DFT results

Q: What does DFT (LDA) give for ordered YAl0.5Ga0.5O3 [#146]?
A: The theoretical band-gap energy is 4.90 eV.

Q: What does HSE06@PBE give for the (010) surface of Li2ZnGeO4 [C2/m] (4.4 Å film)?
A: The theoretical lowest direct bandgap is 3.387 eV.

Task: estimate the DFT-PBEsol result for the CuSr2O3(010) surface [#71] (8.0 Å film).
Answer: ionisation energy 3.24 eV

Task: estimate the DFT-PBEsol result for the Ni4LuAs2(001) surface [#136] (7.4 Å film).
Answer: vacuum work function 4.52 eV

Task: estimate the DFT-PBE result for the In3PAsSb(010) surface [#44] (8.9 Å film).
Answer: electron affinity (EA) 4.12 eV

Task: estimate the DFT-PBE result for a Vac_Sn⁰ center (site 1 of 2) in Sn2Cu3Ag3 [#25] (under -0.75% of biaxial strain in the (100) plane (on the ordered crystal's own axes), 32-atom cell).
Answer: electronic DOS in a window of about ±0.4 eV centered on the Fermi energy 0.275 states/eV per atom

Task: estimate the PET-MAD-S 1.6 (machine-learned potential) result for an As_Te center in a sheet of TiSTe (1 in 12).
Answer: substitution energy E_sub 0.80 eV

Q: What does HSE06@PBE give for the rutile MgF2(101) surface [#136] (7.7 Å film)?
A: The theoretical band-gap energy is 8.30 eV.
As measured, bulk MgF2 (P42/mnm) has a band gap of 12.0 eV.

Task: estimate the DFT-PBEsol result for AgAu [#166].
Answer: electronic DOS in a window of about ±0.4 eV centered on the Fermi energy 0.278 states/eV per atom

Task: estimate the DFT-PBE result for Ga substituting for Si in α-cristobalite SiO2 [P41212] (1 in 8).
Answer: theoretical widest gap in the density of states around E_F 5.091 eV and theoretical HOMO-LUMO gap 0.000 eV
As measured, undoped SiO2 (amorphous) has a band gap of 8.9 eV (approximate).

Task: estimate the WC result for the Heusler Ni2MnSb(110) surface [#225] (6.3 Å film) (remark: doubtful: it includes the strain energy of another functional's geometry).
Answer: E_surf 1.23 J/m²

Q: What does DFT-PBE give for the ordered Cd0.5Hg0.5Se(100) surface [#31] (11.0 Å film)?
A: The electron affinity (EA) is 4.68 eV.